Computed values

Compound, Space group, Case, Method, Remark, WF [eV], expt.
RuCoNiAl, F-43m, "(110) surface, 6.1 Å film", DFT (r2SCAN), doubtful, 4.79, -
dicobalt boride (Co2B), I4/mcm, "(101) facet, 4.8 Å thick layer", DFT (PBE), -, 4.73, -
HfTiN2 (110) surface, P4/mmm, 8.8 Å thick layer, DFT (PBE), -, 2.34, -
Fe3Al, Fm-3m, "(110) surface, 8.0 Å film", DFT (LDA), -, 4.79, -
copper indium oxide (CuInO2), R3m, "(11-20) facet, 5.1 Å thick layer", DFT (PBEsol), -, 4.73, -
ZrTiC2 (010) surface, Pmmn, 9.6 Å thick layer, DFT (LDA), -, 4.13, -
AuBe, P213, "(001) surface, 4.7 Å film", DFT (PBEsol), -, 4.86, -
epsilon-FeSi, P213, "(001) surface, 6.7 Å film", SCAN, doubtful, 4.65, -
indium metal (In), Im-3m, "(001) facet, 5.7 Å thick layer", revPBE, -, 3.91, "In (tetragonal, I4/mmm): work function 4.12 eV"
CrAlB3 (010) surface, Cm, 4.4 Å thick layer, DFT (PBE), doubtful, 4.22, -
HfTe2, P-3m1, "sheet, 3 layers", PBE+D3(BJ), -, 4.75, -
HfZr2Se5Te, Cm, "nanosheet, 2 ML", DFT (PBE), -, 5.12, -
rock-salt titanium(III) nitride (001) surface, -, 4.2 Å thick layer, DFT (PBE), -, 2.64, TiN (Fm-3m): work function 3.74 eV (approximate value)
manganese monoantimonide (MnSb), P6_3/mmc, "(11-20) facet, 6.0 Å thick layer", DFT (PBEsol), -, 4.38, -
AlCu (100) surface, C2/m, 11.3 Å thick layer, r²SCAN+D3(BJ), -, 4.67, -
AgInCuSn, Pmn21, "(100) surface, 4.1 Å film", DFT (PBEsol), -, 4.30, -